Compound	Space group	Case	Functional	Remark	Result
Ti2VMo5N4	Pmm2	neutral Ti vacancy (site 1 of 2), 24-atom cell	PBEsol	-	N(E) within ~0.4 eV of EF 0.576 states/eV per atom
IrRuLaB2(100) slab	I-4m2	film thickness 3.9 Å	r2SCAN	-	work function φ 4.60 eV
InBa2O3F(100) slab	P4/nmm	film thickness 10.4 Å	sX-LDA	-	calculated direct gap Eg,dir 2.865 eV
Nb3B2	P4/mbm	lead replacing niobium (12-fold site), dopant: Pb, 4.17%	r2SCAN	-	a-axis length 6.224 angstrom; lattice parameter c 3.310 angstrom; mean distance between the dopant and its 12 nearest neighbours 2.812 angstrom; atomic volume change ΔΩ/Ω0 1.006 %
Al6AuAg7	Amm2	-	r2SCAN	-	formation energy from the elements -0.07 eV/atom
PdYBC(100) slab	P4/nmm	film thickness 9.3 Å	HSE06	-	calculated E_gap 0.00 eV
ScYSb2	P-3m1	-	r2SCAN+SOC	doubtful	N(E) within ~0.4 eV of EF 0.188 states/eV per atom
CoPtCu2	P4mm	(110) surface, 3.8 Å film	r2SCAN	-	E_surf 1.95 J/m²
Cd2KF5	Immm	bromine replacing fluorine (3-fold site), sublattice concentration 1/20	r2SCAN	-	a-axis length 3.554 angstrom; b-axis length 5.793 angstrom; lattice parameter c 11.92 angstrom; mean distance between the dopant and its 3 nearest neighbours 2.634 angstrom; atomic volume change ΔΩ/Ω0 5.161 %
MgNi2Ga	-	(110) film, about 8 Å thick, with In for the outermost Ga	PBEsol	-	calculated E_gap 0.00 eV
Ga2InP3(100) slab	C2	film thickness 11.8 Å	r2SCAN	-	valence band maximum below the vacuum level 5.41 eV
AlB2-type ZrB2	P6/mmm	-	PBEsol	-	N(E) within ~0.2 eV of EF 0.105 states/eV per atom
KCuH2	C2/m	(110) surface, 16.6 Å film	PBEsol	-	film thickness t from the outermost nuclear positions 16.38 angstrom; min. internuclear distance 1.535 angstrom
Ca2BiAsO6	Cmc21	-	MS-B86bl	-	calculated largest gap near EF 3.550 eV; calculated electronic gap between occupied and empty levels 3.550 eV
Sc4YN5	C2/m	-	rVV10	doubtful: the gap is so narrow that the bands may be crossed or inverted	calculated E_gap 0.04 eV
Sr2Ba3Sb3	P63/mcm	neutral antimony monovacancy, periodic cell with 32 atoms	r2SCAN	-	mean outward displacement of first-shell atoms from the defect site 0.033 angstrom; largest displacement of a host atom 0.180 angstrom